{"compound": "B1 MgO in which 2 Mg atoms are replaced by Sc and 2 more by Li, in 16 formula units", "system": "most favorable arrangement found, cell and ions relaxed, space group C2/m, referred to pseudo-cubic axes a ≤ b ≤ c", "method": "PBEsol", "remark": "the same calculation in PBEsol on the r2SCAN+rVV10 structure missed its lab check", "electronic dielectric constant along a": 3.48, "ion-clamped dielectric constant along b": 3.45, "ε^∞_cc": 3.45}